{"formula": "ClCsF₂(010)", "sg": "No. 12", "case": "film thickness 12.1 Å", "xc": "HSE06", "surface energy [J/m2]": 0.13}